Bi₂CaPd₅ (Immm)
functional: DFT-r2SCAN
interband imaginary permittivity ε″ at 0.5 eV: 66
interband imaginary permittivity ε″ at 0.75 eV: 55
interband imaginary permittivity ε″ at 1 eV: 35
interband imaginary permittivity ε″ at 1.25 eV: 27
interband imaginary permittivity ε″ at 1.5 eV: 21
interband imaginary permittivity ε″ at 2 eV: 16